Crystal; Method; Remark; Result
In0.3125Ga0.6875P/Al0.0625Ga0.9375P heterojunction, pseudomorphic on Al0.3125Ga0.6875P(001); HSE06 + SOC; -; "electron barrier from the first layer into the second 0.035 eV; hole barrier from the first layer into the second 0.183 eV; computed first layer's gap 1.995 eV; computed second layer's gap 2.213 eV"
tetragonal LaOF(101) on rhombohedral RbHoS2(0001); r2SCAN+rVV10 with HSE06 band edges; 4f levels left out; "valence offset (film less substrate) -4.09 eV; conduction offset (film less substrate) -0.86 eV"